Zr₄AlPb [P6̄m2] by DFT-PBEsol => unit-cell parameter a 4.982 angstrom, c 5.886 angstrom, ρ 7.863 g/cm^3, average nearest-neighbor distance ⟨d_NN⟩ 2.875 angstrom, closest atom–atom distance 2.872 angstrom